ZnS0.25Se0.5625Te0.1875/Zn0.5Cd0.5S0.9375Te0.0625 interface, (110) orientation, at the in-plane lattice constant of ZnSe / HSE06 + spin-orbit coupling / electron barrier from the first layer into the second -0.380 eV / hole barrier from the first layer into the second 0.510 eV / theoretical first layer's gap 2.08 eV / theoretical second layer's gap 2.21 eV
BaCdPF [P4/nmm, #129] / r2SCAN+rVV10 / shear modulus 31 GPa / Young's modulus 79 GPa
SmSI(0001)/InSiTe3(0001) interface / r2SCAN+rVV10 with HSE06 band edges (remark: 4f levels left out) / valence offset (film less substrate) -1.26 eV / conduction offset (film less substrate) 1.05 eV
MoP(10-10) on top of BeAl2O4(010) / r2SCAN+rVV10 / shortest distance across 1.68 Å / interface dipole 1.38 eV
CoSi2(111)/monolayer α-In2Se3 (tetrahedral In down) junction / r2SCAN+rVV10 / unrelaxed work of separation 0.313 J/m² / spacing 3.11 Å / work function of the contact 5.09 eV / change of vacuum level on adding the sheet 0.907 eV
AlP(110)/Rb2S(110) interface, fit 2 / r2SCAN+rVV10 with HSE06 band edges / valence offset (film less substrate) 0.279 eV / conduction offset (film less substrate) -0.416 eV
PtCoO2(0001) on top of TiC(100), fit 2 / r2SCAN+rVV10 / work of separation 4.71 J/m² / shortest distance across 2.12 Å / contact potential 0.934 eV
Fm-3m Pd(110) on Pnma NdRhO3(100) / r2SCAN+rVV10 (remark: this method failed a lab check: work of separation) / work of separation 2.35 J/m²
InP0.125As0.875/In0.375Al0.25Ga0.375As interface, (001) orientation, at the in-plane lattice constant of InP / HSE06 + spin-orbit coupling / electron barrier from the first layer into the second 0.383 eV / hole barrier from the first layer into the second 0.167 eV / theoretical first layer's gap 0.447 eV / theoretical second layer's gap 0.997 eV
KPrO2(10-14) on top of SrTe(100) / r2SCAN+rVV10 / work of separation 0.481 J/m² / shortest distance across 2.40 Å / interface dipole -1.18 eV
AlP(110)/ZrOS(100) interface, fit 2 / r2SCAN+rVV10 with HSE06 band edges / valence offset (film less substrate) 1.49 eV / conduction offset (film less substrate) 0.272 eV
Lu2O3(110) on top of Sr2SnS4(010), fit 2 / r2SCAN+rVV10 / work of separation 0.972 J/m² / shortest distance across 2.35 Å / interface dipole 0.0700 eV
P2/c LuTaO4(010) on P63mc MgTe(10-10) / r2SCAN+rVV10 with HSE06 band edges / valence offset (film less substrate) -3.37 eV / conduction offset (film less substrate) -0.774 eV
Na(100) on top of ZrTe3(001) / r2SCAN+rVV10 / work of separation 0.980 J/m² / shortest distance across 3.08 Å / contact potential -2.18 eV
KNbO3/YSc0.5In0.5O3 on Ba0.5Sr0.5TiO3(001) / a dielectric-dependent hybrid + spin-orbit coupling (remark: this method failed a lab check: barrier for electrons) / electron barrier from the first layer into the second 3.39 eV
CsN3(100)/hexagonal ZnS(10-10) [4H polytype] interface / r2SCAN+rVV10 with HSE06 band edges / valence offset (film less substrate) -1.23 eV / conduction offset (film less substrate) 0.726 eV
Pr2O2S(0001) on top of CuInO2(01-12) / r2SCAN+rVV10 / work of separation 1.26 J/m² / shortest distance across 2.23 Å / interface dipole -0.664 eV
CaHg3 [P6_3/mmc, #194] / r²SCAN / formation energy -0.43 eV per atom; vs lab value: formation enthalpy = -180 kJ/mol (298 K, Knudsen effusion mass spectrometry)
GaAs/In0.375Ga0.625As0.25P0.75 interface, (001) orientation, at the in-plane lattice constant of GaAs / HSE06 + spin-orbit coupling / electron barrier from the first layer into the second 0.0890 eV / hole barrier from the first layer into the second 0.304 eV / theoretical first layer's gap 1.30 eV / theoretical second layer's gap 1.70 eV
Cd on CdS(0001) / r²SCAN / interface energy 0.285 J/m²
YPtSb(110)/InP(110) interface / r2SCAN+rVV10 with HSE06 band edges / valence offset (film less substrate) 1.19 eV / conduction offset (film less substrate) 0.447 eV
monolayer Sb2Te3 on Pt3Sn(111) / r2SCAN+rVV10 (remark: the sheet didn't stay whole) / unrelaxed work of separation 2.03 J/m² / spacing 2.50 Å / work function of the contact 5.26 eV / change of vacuum level on adding the sheet -0.492 eV
cadmium tin diphosphide chalcopyrite / r²SCAN / density 4.77 g/cm³ / energy above competing phases -26 meV/atom / cohesive energy 2.95 eV/atom; vs lab value: density = 4.86 g/cm³ (chalcopyrite, from lattice constants)
Er2Ni2Al [Immm], partner: Mg(0001), face: (1 0 0) / r2SCAN+rVV10 / work of adhesion to Mg(0001) by r2SCAN+rVV10 1.93 J/m² / wetting ratio with Mg(0001) by r2SCAN+rVV10 1.366 / energy of the interface with Mg(0001) by r2SCAN+rVV10 0.55 J/m²